At the PBEsol level, site-exchange disorder in hexagonal niobium disilicide (NbSi₂) (space group P6₂22) (long-range atomic order 0.76, ordered limit 1, random limit 0) shows a shortest distance from Nb to the nearest Nb of 2.65 Å, a shortest distance from Nb to the nearest Si of 2.45 Å and a shortest distance from Si to the nearest Si of 2.32 Å.